Computed values

1. Li2PdBr6 (R-3): LDA C33 27.96 GPa, C44 9.22 GPa, Poisson's ratio ν_H in the Hill approximation 0.285
2. Ti2MoSe2Te4 (P3m1): vdW-DF-C09 electronic density of states near the Fermi level (within about 0.2 eV) 0.544 states/eV per atom
3. AgInTe2 (Pca21): HLE17 median ħω of optical transitions 2.856 eV
4. Fe4ZnGa (C2/m), up-up-down spin configuration: LDA (VWN) electronic density of states near the Fermi level (within about 0.4 eV) 1.009 states/eV per atom, spin polarization near the Fermi level 6.38 %, maximum local spin moment 2.059 μ_B, energy relative to the FM-initialized state 129.2 meV per Fe atom
5. Ag2CuAl (P4/mmm), fixed Ni2CuAl cell: r2SCAN calculated band gap 0.0 eV
6. TiSn3S8 (R-3m), +1% biaxial strain in the (11-20) plane: PBEsol volume per atom 22 Å³/atom
7. C10H16N2O8Pd (P1), at a pressure of 0.5 GPa: rVV10 longest C bond length in the first coordination shell 1.502 Å, volume change -2.154 %
8. BeTl2SnTe4 (Fmm2): HSE06 calculated band gap 0.3 eV
9. MnS6F2 (C2/m), spins ferromagnetic: BEEF-vdW magnetic moment 0.6 μB/atom
10. Ru2VO6 (P42/mnm): LDA electronic density of states near the Fermi level (within about 0.4 eV) 0.613 states/eV per atom
11. NpFe2 (Fd-3m): r2SCAN (remark: doubtful: the run may have ended in a false, metastable or unconverged electronic or spin state) ΔE_f 0.3 eV atom⁻¹
12. CsAgS3 (C2/c), biaxial ε_∥ = -1%, (001) plane: PET-OMat-S (machine-learned potential) volume per atom 31 Å³/atom
13. TaNi5 (F-43m): HSE06 ΔE_f -0.1 eV atom⁻¹
14. Sc2S2Te (Immm), (001) biaxial strain, ε_∥ = +3%, ε_⊥ = 0: GLLB-SC hole effective mass (harmonic mean over directions) 0.363 mₑ
15. CaReF6 (R-3), -1.6% uniaxial strain along [0001]: PBEsol lattice parameter c 14.36 Å, mean nearest-neighbor separation 1.988 Å, shortest F–neighbor distance in the first coordination shell 1.952 Å, longest F bond length in the first coordination shell 1.952 Å
16. BaZn7O8 (P3m1): LDA electron effective mass m* 0.18 mₑ